DFT results

Within r2SCAN+rVV10, one HCl molecule in amorphous GeSe2 (at one cell's bottleneck, centred 1.99 Å from the nearest atom of the undisturbed glass, closest contact H to Se 2.02 Å, at the transition state) (remark: a learned potential made the glass; a lower path may be missing) is found to have a highest harmonic frequency of the guest (host atoms fixed) of 2170 cm⁻¹, a 2nd largest harmonic wavenumber of the guest species with the host immobilized of 520 cm⁻¹, a 3rd highest harmonic eigenfrequency of the guest with the glass immobilised of 470 cm⁻¹, an ω_harm of the guest (4th highest mode, fixed host) of 210 cm⁻¹ and an ω_harm of the guest (5th highest mode, fixed host) of 110 cm⁻¹.
One H2 molecule in amorphous-phase Ta3N5 (at rest in the lowest-energy site of one cell, centered 2.44 Å from the nearest atom of the pristine glass, shortest contact H–N 2.24 Å) was studied in r2SCAN+rVV10 (remark: a learned potential made the glass; for the intact gas, which may also react with the glass), where its highest harmonic frequency of the guest (host atoms fixed) equals 4070 cm⁻¹, its 2nd largest harmonic wavenumber of the guest species with the host immobilized equals 750 cm⁻¹, its 3rd highest harmonic eigenfrequency of the guest with the glass immobilised equals 590 cm⁻¹, its ω_harm of the guest (4th highest mode, fixed host) equals 410 cm⁻¹, its ω_harm of the guest (5th highest mode, fixed host) equals 320 cm⁻¹ and its ω_harm of the guest (6th highest mode, fixed host) equals 160 cm⁻¹.